Computed values

(112̄0) ZnCdTe₂ surface [R3m], 4.5 Å film | PBE+D3(BJ) | calculated band gap 2.36 eV
Ag₃Ca₃As₂P [P6̄] | DFT (PBEsol) | transverse speed of sound in a polycrystal 2.773 km/s | elastic Debye temperature 337.0 K